We ran r2SCAN+rVV10//rev-vdW-DF2 on cementite-type Co₃C (remark: not checked against measurements) and found that its harmonic ΔG of formation at 200 °C is 0.168 eV/atom, its harmonic ΔG of formation at 300 °C is 0.166 eV/atom and its harmonic ΔG of formation at 400 °C is 0.163 eV/atom.

We ran optB88-vdW//rev-vdW-DF2 on epsilon-ZrH2 (I4/mmm) (remark: not checked against measurements) and found that its harmonic ΔG of formation from Zr(s) + H₂(g) at 200 °C and 1 bar H₂ is -0.353 eV/atom, its harmonic ΔG of formation from Zr(s) + H₂(g) at 300 °C and 1 bar H₂ is -0.303 eV/atom and its harmonic ΔG of formation from Zr(s) + H₂(g) at 400 °C and 1 bar H₂ is -0.252 eV/atom.

When skutterudite CoP₃ is calculated with RPBE//rev-vdW-DF2 (remark: not checked against measurements), the ΔGf(200 °C) in the harmonic approximation, relative to solid Co and black P is -0.459 eV/atom, the ΔGf(300 °C) in the harmonic approximation, relative to solid Co and black P is -0.452 eV/atom and the ΔGf(400 °C) in the harmonic approximation, relative to solid Co and black P is -0.444 eV/atom.

We ran rev-vdW-DF2 on orthorhombic IrF₆ (remark: not checked against measurements; open d shells are described poorly without a U) and found that its harmonic ΔG of formation from Ir(s) + F₂(g) at 200 °C and 1 bar F₂ is -1.195 eV/atom, its harmonic ΔG of formation from Ir(s) + F₂(g) at 300 °C and 1 bar F₂ is -1.132 eV/atom and its harmonic ΔG of formation from Ir(s) + F₂(g) at 400 °C and 1 bar F₂ is -1.070 eV/atom.

We ran r2SCAN+rVV10//rev-vdW-DF2 on D022 Al₃V (remark: not checked against measurements) and found that its harmonic ΔG of formation at 200 °C is -0.294 eV/atom, its harmonic ΔG of formation at 300 °C is -0.286 eV/atom and its harmonic ΔG of formation at 400 °C is -0.278 eV/atom.

When Ta3Br7 (Cmce) is calculated with rev-vdW-DF2 (remark: not checked against measurements), the harmonic ΔG of formation from Ta(s) + Br₂(g) at 200 °C and 1 bar Br₂ is -0.799 eV/atom, the harmonic ΔG of formation from Ta(s) + Br₂(g) at 300 °C and 1 bar Br₂ is -0.740 eV/atom and the harmonic ΔG of formation from Ta(s) + Br₂(g) at 400 °C and 1 bar Br₂ is -0.681 eV/atom.

We ran rev-vdW-DF2 on monoclinic HfO2 (P21/c) (remark: not checked against measurements) and found that its harmonic ΔG of formation from Hf(s) + O₂(g) at 200 °C and 1 bar O₂ is -3.338 eV/atom, its harmonic ΔG of formation from Hf(s) + O₂(g) at 300 °C and 1 bar O₂ is -3.274 eV/atom and its harmonic ΔG of formation from Hf(s) + O₂(g) at 400 °C and 1 bar O₂ is -3.210 eV/atom.

We ran rev-vdW-DF2 on monoclinic NbCl₄ (C2/m) (remark: not checked against measurements) and found that its harmonic ΔG of formation from Nb(s) + Cl₂(g) at 200 °C and 1 bar Cl₂ is -1.143 eV/atom, its harmonic ΔG of formation from Nb(s) + Cl₂(g) at 300 °C and 1 bar Cl₂ is -1.079 eV/atom and its harmonic ΔG of formation from Nb(s) + Cl₂(g) at 400 °C and 1 bar Cl₂ is -1.016 eV/atom.

We ran r2SCAN+rVV10//rev-vdW-DF2 on CdI2-type VI₂ (remark: not checked against measurements; open d shells are described poorly without a U) and found that its harmonic ΔG of formation from V(s) + I2(g) at 200 °C and 1 bar I2 is -0.846 eV/atom, its harmonic ΔG of formation from V(s) + I2(g) at 300 °C and 1 bar I2 is -0.792 eV/atom and its harmonic ΔG of formation from V(s) + I2(g) at 400 °C and 1 bar I2 is -0.738 eV/atom.

When ZrBr2 (R-3) is calculated with rev-vdW-DF2 (remark: not checked against measurements; has imaginary modes; open d shells are described poorly without a U), the harmonic ΔG of formation from Zr(s) + Br₂(g) at 200 °C and 1 bar Br₂ is -1.205 eV/atom, the harmonic ΔG of formation from Zr(s) + Br₂(g) at 300 °C and 1 bar Br₂ is -1.152 eV/atom and the harmonic ΔG of formation from Zr(s) + Br₂(g) at 400 °C and 1 bar Br₂ is -1.099 eV/atom.

We ran rev-vdW-DF2 on monoclinic VCl₂ (C2/m) (remark: not checked against measurements; open d shells are described poorly without a U) and found that its harmonic ΔG of formation from V(s) + Cl₂(g) at 200 °C and 1 bar Cl₂ is -1.054 eV/atom, its harmonic ΔG of formation from V(s) + Cl₂(g) at 300 °C and 1 bar Cl₂ is -1.000 eV/atom and its harmonic ΔG of formation from V(s) + Cl₂(g) at 400 °C and 1 bar Cl₂ is -0.946 eV/atom.

When monoclinic Al₉Ir₂ (P2₁/c) is calculated with r2SCAN+rVV10//rev-vdW-DF2 (remark: not checked against measurements), the harmonic ΔG of formation at 200 °C is -0.518 eV/atom, the harmonic ΔG of formation at 300 °C is -0.516 eV/atom and the harmonic ΔG of formation at 400 °C is -0.513 eV/atom.

We ran optB88-vdW//rev-vdW-DF2 on hexagonal Al₄Zr₅ (P6₃/mcm) (remark: not checked against measurements) and found that its harmonic ΔG of formation at 200 °C is -0.408 eV/atom, its harmonic ΔG of formation at 300 °C is -0.404 eV/atom and its harmonic ΔG of formation at 400 °C is -0.400 eV/atom.

We ran RPBE//rev-vdW-DF2 on sigma-AlNb₂ (remark: not checked against measurements) and found that its harmonic ΔG of formation at 200 °C is -0.272 eV/atom, its harmonic ΔG of formation at 300 °C is -0.266 eV/atom and its harmonic ΔG of formation at 400 °C is -0.261 eV/atom.

We ran rev-vdW-DF2 on monoclinic Al₈Mo₃ (C2/m) (remark: not checked against measurements) and found that its harmonic ΔG of formation at 200 °C is -0.287 eV/atom, its harmonic ΔG of formation at 300 °C is -0.281 eV/atom and its harmonic ΔG of formation at 400 °C is -0.275 eV/atom.

When alpha-MoSi2 (I4/mmm) is calculated with RPBE//rev-vdW-DF2 (remark: not checked against measurements), the harmonic ΔG of formation at 200 °C is -0.455 eV/atom, the harmonic ΔG of formation at 300 °C is -0.453 eV/atom and the harmonic ΔG of formation at 400 °C is -0.451 eV/atom.